B substitution for Si at the Si-terminated CoSi₂(111) ∥ N-terminated wurtzite AlN(0001̄) CSL interface, substituting on the most compressed Si site, one solute atom per 1.10 nm², matched at 9:13 surface cells, rotated by 13.9°, AlN strained by 0.7% and 0.7%
functional: r²SCAN
remark: not checked against measurements; an idealized interface, with no sites tried inside the AlN
segregation energy E_seg (zero: solute substituting in bulk CoSi₂, negative: bound): -1.18 eV

hexagonal lanthanum oxide, complex formed by Zr incorporated on the La sublattice and N incorporated on the O sublattice (Zr_La–N_O), charge +1, spin 1/2, on the O site with 6 La at a mean 2.73 Å, about C1 symmetry, nucleus: La with 6 O at 2.36 to 2.81 Å and 1 N at 2.64 Å, 2.64 Å from the atom with the most spin
functional: HSE06
remark: this charge is never the stable one; the isotropic part lacks core polarization
isotropic HFCC for lanthanum-139: 140 MHz
anisotropic ¹³⁹La hyperfine coupling constant b (A∥ = a + 2b): 41.1 MHz

OH-terminated β-Ga₂O₃(010) with 5.8 terminal OH/nm² plus 5.8 bridging OH/nm², reaction OH* + phenol → OPh* + H2O (surface group's replacement), 1.37 nm² cell
functional: transition-state theory on HSE06-D3(BJ)//r2SCAN+rVV10
remark: not checked against measurements; the barrier may be largely the molecule's release from another site; the products lie above the transition state
log10 of the rate constant in s⁻¹ from the adsorbed state at 100 °C: 6.4
log10 of the rate constant in s⁻¹ from the adsorbed state at 200 °C: 7.8
log10 of the rate constant in s⁻¹ from the adsorbed state at 300 °C: 8.7
log10 of the rate constant in s⁻¹ from the adsorbed state at 400 °C: 9.3

non-crystalline Ga-Zn oxide of metal composition Ga:Zn = 5:1, O atom (neighbours Ga at 1.83 Å (which has 4 O), Ga at 1.87 Å (5 O), Ga at 1.93 Å (5 O); 2.48 Å from the defect) at an O vacancy holding two H (charge 0; as two H on metals; the missing O was bonded to 3 Ga; nearest metals Ga at 1.9 Å, Ga at 2.1 Å, Ga at 2.6 Å, Ga at 3.0 Å and Ga at 3.4 Å)
functional: LAK ΔSCF on r2SCAN geometries
remark: not checked against measurements; a learned potential made the glass
O 1s binding energy relative to the average for oxygen in the defect-free film: -0.04 eV

Si(111), with one F on each top Si atom, Zr atom (in Cl3Zr; bonded to 3 Cl, and to 2 F of the surface) of reacted ZrCl4 (split into Cl3FZr (with F from the slab, on F) and Cl (on Si)), coverage 0.87 per nm²
functional: PBEsol ΔSCF on r2SCAN+rVV10 geometries
remark: not checked against measurements; an idealized termination; other products may be lower; less sure, as electrons probably drifted into a level that the hole pulls down; less sure for a transition metal in a compound
Zr 3d5/2 CLS relative to Zr coordinated to 4 Cl in an isolated ZrCl₄ molecule: -0.62 eV

52° (8̄ 3̄ 1)/(4 1 1) asymmetric grain boundary in θ-CuAl₂
functional: r²SCAN
areal excess volume: 0.03 angstrom

a-In–Ga–Zn–O with cation ratio In:Ga:Zn = 2:1:3, O atom (bonded to 2 In and 2 Zn; 3.67 Å from the defect) at interstitial H (charge -1; as H on metal; nearest metals Ga at 1.6 Å, In at 1.9 Å, Zn at 2.7 Å, Zn at 3.0 Å and Ga at 3.2 Å)
functional: r²SCAN
remark: such values missed their lab check; a learned potential made the glass; usually not the lowest form at this charge
C_Q(¹⁷O): -2.15 MHz
electric field gradient asymmetry parameter: 0.67

the aqueous cleavage of the Ge-Si bond of GeH3-SiH3 (a cluster model of SiGe) by water (helped by H3PO4), 3 further explicit waters, etchant at 1 mol/L, direct path with no adduct
functional: LC-ωPBE-D3(BJ)/SMD//B3LYP-D4
remark: this method missed its lab check; ωB97M-V's barriers for Ge and SiGe are far above those from measured etch rates
Gibbs free energy of activation ΔG‡ at 25 °C for the greatest climb from the reactants or any previously reached minimum: 198.1 kJ mol⁻¹
log10 of the Eyring rate constant per bond (s⁻¹) at 25 °C and 1 M etchant: -21.9

O vacancy in the near-interface region of SiO₂ on strained Si₀.₇₅Ge₀.₂₅(001) (matched to Si), 2.0 Å into the amorphous SiO2 from interface 1, total charge 0, reaction: Si-Si + NH3 → Si-NH2 + H-Si
functional: RPBE
remark: one path at one site in one model; an end point may not be fully relaxed; may include a change elsewhere in the stack; the path dips below its end; not checked against measurements
energy of reaction (final minus initial state): -0.03 eV

CdTe (F-43m) with Li on 6.25% of the Cd sites (9.0×10²⁰ cm⁻³), periodic array of neutral dopants, at the undoped r2SCAN+rVV10 lattice, no spin-orbit coupling
functional: LAK on r2SCAN geometries
remark: not checked against measurements
band velocity renormalization v/v_undoped at the Fermi surface (corrected for Brillouin-zone folding): 0.95
unfolded spectral weight at the Fermi wave vector kF: 97 %
Li character of the band at the Fermi surface: 0.5 %
host band weight on the substitution site before doping (at the Fermi surface): 1.1 %

a-In–Ga–Zn–O with cation ratio In:Ga:Zn = 3:1:1, Zn atom (bonded to 4 O; 3.41 Å from the defect) at interstitial H (charge -1; as a hydroxyl; nearest metals Ga at 2.6 Å, Ga at 2.7 Å, In at 2.7 Å, In at 2.8 Å and In at 3.2 Å)
functional: r²SCAN
remark: not checked against measurements; a learned potential made the glass; metals trap two of the electrons, and in HSE06 such forms are almost never as stable as charge +1; without the cell's charged background, about 0.2 eV higher per unit of positive charge; with the core hole its sign may differ
ΔEB(Zn 1s, initial state) with respect to the pristine-film Zn average: 0.40 eV
Zn 1s binding energy shift without final-state effects, relative to the same atom in the absence of the defect: 0.08 eV

silicon carbodiimide nitride [Aea2], Al incorporated on the C sublattice (Al_C)
functional: r²SCAN
remark: the spin is unsure
number of unpaired electrons in the -3 charge state: 0.0

amorphous In-Ga-Zn oxide (In:Ga:Zn = 5:1:6), Zn atom (bonded to 5 O; to 4 O without the defect; 3.49 Å from the defect) at an O vacancy holding one H (charge -1; as H on metal; the missing O was bonded to 1 In, 1 Ga and 2 Zn; nearest metals Ga at 1.5 Å, Zn at 1.9 Å, In at 2.0 Å, Zn at 2.7 Å and Zn at 2.8 Å)
functional: r²SCAN
remark: not checked against measurements; a learned potential made the glass; it may ionize in a larger cell; metals trap two of the electrons, and in HSE06 such forms are almost never as stable as charge +1; without the cell's charged background, about 0.2 eV higher per unit of positive charge; with the core hole its sign may differ
ΔEB(Zn 1s, initial state) with respect to the pristine-film Zn average: -0.30 eV
Zn 1s binding energy shift without final-state effects, relative to the same atom in the absence of the defect: -0.30 eV

adsorbate-free wurtzite-structure ZnO(101̄0), ordered monolayer of the carboxylic acid C5H10O2 (R-COOH → RCOO* + H*, R = butyl, H* on a surface anion), 3.98 molecules per nm², 2 per cell
functional: rev-vdW-DF2
remark: not checked against measurements
reaction energy per molecule relative to the uncoated surface and gas-phase molecules (negative = favorable): -2.34 eV
reaction energy per unit area relative to the uncoated surface and gas-phase molecules (negative = favorable): -9.3 eV/nm²

amorphous In-Ga oxide (In:Ga = 1:2), Ga atom (bonded to 4 O; 3.88 Å from the defect) at an O vacancy holding two H (charge 0; as two H on metals; the missing O was bonded to 1 In and 2 Ga; nearest metals Ga at 2.0 Å, Ga at 2.2 Å, In at 2.3 Å, Ga at 2.8 Å and Ga at 3.5 Å)
functional: r²SCAN
remark: such values missed their lab check; a learned potential made the glass
quadrupole interaction constant C_Q of the ⁷¹Ga nucleus: 11.2 MHz
electric field gradient asymmetry parameter: 0.67

TiAlN₂ [I4₁/amd], B interstitial migration, on the way B takes a site of N and pushes that atom out, in the fastest direction, within the (001) plane
functional: PBEsol + harmonic transition-state theory on rescaled r2SCAN geometries and vibrations
remark: not checked against measurements; most of the impurity would be trapped at vacancies, so a measured diffusivity would be lower
log10 diffusivity (m²/s, T = 100 °C): -20.8
log10 diffusivity (m²/s, T = 400 °C): -14.3
log10 diffusivity (m²/s, T = 800 °C): -11.3
apparent activation energy of the diffusion coefficient at 400 °C: 1.09 eV
base-10 logarithm of the Arrhenius prefactor for diffusion in m²/s at 400 °C: -6.2